Task: estimate the r²SCAN+U result for Ca2MnTiO6 [I4/m].
Answer: antiferromagnetic transition temperature 30 K, mean-field ordering temperature 42 K, Curie–Weiss θ -77 K, magnon band width 9.2 meV, highest magnon speed 5.3 km/s and minimum spin-wave velocity 3.1 km/s